Computed values

We ran optB86b-vdW on NaLi2LaBi2 in P-3m1 and found that its formation energy is -0.73 eV/atom. When MgCr3VTe8 in R3m is calculated with PET-OMat-S (machine-learned potential), the formation energy is -0.30 eV/atom. We ran HSE06 on Hf3Fe2Ni in I4/mmm and found that its formation energy is -0.01 eV/atom. When BaMg2Ag4 in I4/mmm is calculated with BEEF-vdW (remark: doubtful: it includes the strain energy of another functional's geometry), the formation energy is -0.21 eV/atom. We ran rev-vdW-DF2 on BaPb2 in P6/mmm and found that its formation energy is -0.41 eV/atom. When Zr8NiRuGa2 in P422 is calculated with MACE-MPA-0 (machine-learned potential), the formation energy is -0.40 eV/atom. We ran r2SCAN on Rb2AgP in Cmcm and found that its formation energy is -0.41 eV/atom. When ScFe2Ga4 in I4/mmm is calculated with PBEsol, the formation energy is -0.35 eV/atom. When CsGdS2 in P63/mmc is calculated with PBEsol, the formation energy is -1.89 eV/atom. When SnTe3 in P4/mmm is calculated with RPA@r2SCAN, the formation energy is -0.05 eV/atom. We ran PBEsol on TaIrCuIn in F-43m and found that its formation energy is -0.19 eV/atom. When CaAu5Si2 in Immm is calculated with OFR2 (remark: doubtful: it includes the strain energy of another functional's geometry), the formation energy is -0.31 eV/atom. We ran rev-vdW-DF2 on LaIr2In2 in I4/mmm and found that its formation energy is -0.18 eV/atom. We ran MACE-MPA-0 (machine-learned potential) on VMnPd6 in P4/mmm and found that its formation energy is -0.27 eV/atom. When C18H10Cl2O2Te2 in P-1 is calculated with LDA (remark: doubtful: it includes the strain energy of another functional's geometry), the formation energy is -0.07 eV/atom. When Pb2CaNP in P4/mmm is calculated with BEEF-vdW, the formation energy is 0.05 eV/atom.